Simulation summary

[DFT-r2SCAN] Hg4Zn2Se5Te (space group No. 156) (remark: without LO-TO splitting): highest optical phonon frequency at Γ = 217 cm^-1
[PET-MAD-S 1.6 (machine-learned potential)] CsTaAs2 (space group I-42d) (remark: doubtful: it relaxed to a cell whose proportions differ from the given one's by over 8%; without LO-TO splitting): highest optical phonon frequency at Γ = 334 cm^-1
[DFT-PBEsol] RhAlF6 (space group No. 148), +3% [1-100] uniaxial strain (remark: without LO-TO splitting): highest optical phonon frequency at Γ = 647 cm^-1
[DFT-r2SCAN] Rb2CsSbF6 (space group No. 146) (remark: without LO-TO splitting): highest optical phonon frequency at Γ = 463 cm^-1
[PET-OMAD-S (machine-learned potential)] PdBaSi2 (space group No. 166) (remark: without LO-TO splitting): highest optical phonon frequency at Γ = 290 cm^-1
[DFT-r2SCAN] KTlS (space group P21/m) (remark: without LO-TO splitting): highest optical phonon frequency at Γ = 207 cm^-1
[DFT-PBEsol] chalcopyrite CuGaTe2 (space group I-42d), +2% uniaxial strain along [100] (remark: without LO-TO splitting): highest optical phonon frequency at Γ = 204 cm^-1
[DFT-HSE06] MnCaTe2O8 (space group No. 12) (remark: doubtful: the cells may differ in a second way, such as a distortion that only some of them made, so their differences needn't come from the stated change; without LO-TO splitting): highest optical phonon frequency at Γ = 846 cm^-1